Computed values

Q: What does r²SCAN+rVV10 give for a surface Si atom (bonded to H and 2 Si, and to Si of the adsorbate; 0.6 Å above the adsorbate-free surface's top heavy atom) beside reacted SiCl2 (inserted into a surface Si-Si bond) on Si(100)-(2×1) with two H atoms per dimer, one at each end (coverage 0.85 per nm²) (remark: other products may be lower)?
A: The length of the Si–H bond is 1.49 Å, the min. Si-Si bond distance is 2.35 Å, the length of the longest silicon–silicon bond is 2.39 Å and the surface–adsorbate Si–Si bond distance is 2.25 Å.